- Fe$_7$Cu (#225): DFT-HSE06 calculated band-gap energy 0.00 eV